HSE06 predicts that Fe on Ti's site in rhombohedral BaTiO3 (R3m) has a distance from the Fe atom to its nearest neighbour, O (charge +4) of 1.72 Å, a displacement of the Fe atom from the lattice site (charge +4) of 0.15 Å, a distance from the Fe atom to its nearest neighbour, O (charge +3) of 1.75 Å, a displacement of the Fe atom from the lattice site (charge +3) of 0.01 Å, a distance from the Fe atom to its nearest neighbour, O (charge +2) of 1.73 Å and a displacement of the Fe atom from the lattice site (charge +2) of 0.05 Å.
DD-RSH-CAM predicts that interstitial Fe in HfO2 (Pca21) has a distance from the Fe atom to its nearest neighbour, O (charge +6) of 1.80 Å, a distance from the Fe atom to its nearest neighbour, O (charge +3) of 1.88 Å, a distance from the Fe atom to its nearest neighbour, O (charge +2) of 1.93 Å, a distance from the Fe atom to its nearest neighbour, O (charge +1) of 1.95 Å, a distance from the Fe atom to its nearest neighbour, O (charge 0) of 1.93 Å and a distance from the Fe atom to its nearest neighbour, O (charge -2) of 2.09 Å.